Within PBEsol on HSE06 bands + spin-orbit coupling, electrons in 1T-PtS2 [P-3m1] (remark: The power factor isn't converged with the carriers' mesh of wavevectors) is found to have a density of states mass of all valleys at 300 K of 1.4 m_e, an effective density of states at 300 K of 4.1 ×10¹⁹ per cm³, a modelled Seebeck coefficient at 1e18 per cm3 at 300 K of -450 μV/K, a modelled highest power factor at 300 K of 59 μW/(cm K²), an electronic permittivity of 13.8 and a static permittivity of 14.9.
Within HSE06 + spin-orbit coupling, Ca3Ir(CN)3 [P63/m] is found to have a undoped conductivity over relaxation time (a, 900 K) of 0.0028 ×10¹⁸ per Ω m s and a undoped conductivity over relaxation time (c, 900 K) of 0.0011 ×10¹⁸ per Ω m s.
AsP3 [Cm] was studied in r2SCAN + spin-orbit coupling (remark: The undoped crystal's own electrons and holes change the coefficient by 10 μV/K or more up to 10¹⁹ per cm³ at 300 K, up to 10²⁰ at 600 K and up to 10²⁰ at 900 K, and the second set's often at heavier doping and lower temperature too. Those values, of which some even have their sign reversed, hang on the gap, and on giving electrons and holes the same relaxation time. r2SCAN usually makes a gap too narrow. HSE06 gives these bands a gap of 0.55 eV), where its undoped conductivity over relaxation time (best conducting, 300 K) equals 0.23 ×10¹⁸ per Ω m s, its undoped conductivity over relaxation time (best conducting, 600 K) equals 3.0 ×10¹⁸ per Ω m s, its undoped conductivity over relaxation time (best conducting, 900 K) equals 8.7 ×10¹⁸ per Ω m s, its undoped conductivity over relaxation time (second, 300 K) equals 0.17 ×10¹⁸ per Ω m s, its undoped conductivity over relaxation time (second, 600 K) equals 2.3 ×10¹⁸ per Ω m s and its undoped conductivity over relaxation time (second, 900 K) equals 6.8 ×10¹⁸ per Ω m s.
P-type conduction in In4As3P [Pmm2] was studied in r2SCAN + spin-orbit coupling (remark: The undoped crystal's own electrons and holes change the coefficient by 10 μV/K or more up to 10¹⁸ per cm³ at 600 K and up to 10¹⁹ at 900 K, and the second set's often at heavier doping and lower temperature too. Those values, of which some even have their sign reversed, hang on the gap, and on giving electrons and holes the same relaxation time. r2SCAN usually makes a gap too narrow. HSE06 gives these bands a gap of 0.59 eV), where its Seebeck coefficient at 900 K (doping 1e+18 per cm³) equals -90 μV/K, its Seebeck coefficient at 900 K (doping 1e+19 per cm³) equals 293 μV/K, its Seebeck coefficient at 900 K (doping 1e+20 per cm³) equals 255 μV/K and its Seebeck coefficient at 900 K (doping 1e+21 per cm³) equals 108 μV/K.
Within HSE06 + spin-orbit coupling, p-type conduction in Ba2CaB6O12 [R-3c] is found to have a Seebeck coefficient at 900 K (doping 1e+18 per cm³) of 783 μV/K, a Seebeck coefficient at 900 K (doping 1e+19 per cm³) of 585 μV/K, a Seebeck coefficient at 900 K (doping 1e+20 per cm³) of 386 μV/K and a Seebeck coefficient at 900 K (doping 1e+21 per cm³) of 184 μV/K.
Within r2SCAN, Ag2SnSiS4 [Pmn21] (remark: without LO-TO splitting) is found to have a highest zone-center phonon frequency of 523 cm-1.
RbFe2Se3 [Cmcm] was studied in r2SCAN+rVV10, where its nearest neighbours (Fe–Se) equals 2.34 Å and its nearest neighbours (Rb–Se) equals 3.57 Å.
BiCrTeO6 [P-31c] (at 300 K) was studied in r2SCAN+U, where its median free path (heat carriers) equals 22 nm, its median speed (heat carriers) equals 2.4 km/s and its median lifetime (heat carriers) equals 11 ps.
MgVO3 [Cmcm] was studied in r2SCAN+U, where its highest phonon frequency equals 1071 cm-1, its highest longitudinal phonon frequency at gamma equals 1071 cm-1, its mean phonon frequency equals 415 cm-1, its Debye temperature of the mean phonon frequency equals 797 K, its widest phonon gap equals 235 cm-1 and its zero point energy equals 77.2 meV/atom.
Within r2SCAN, BaSrZn2O2Te2 [P3m1] is found to have a mean longitudinal polar phonon of 32 meV.
Cd3Se2S [Cc] was studied in r2SCAN and r2SCAN+rVV10 (remark: signs depend on the cell's orientation), where its ions' part of the Pockels coefficient (r33) equals 1.05 pm/V, its ions' part of the Pockels coefficient (r11) equals -0.77 pm/V, its ions' part of the Pockels coefficient (r62) equals 0.75 pm/V, its ions' part of the Pockels coefficient (r21) equals 0.74 pm/V, its ions' part of the Pockels coefficient (r42) equals -0.54 pm/V and its ions' part of the Pockels coefficient (r23) equals -0.52 pm/V.
Within r2SCAN, WO3 [P212121] is found to have a strongest infrared line of 627 cm-1, a strongest infrared line's intensity of 2180 km/mol, a total infrared intensity of 9122 km/mol and a highest polar longitudinal frequency of 1072 cm-1.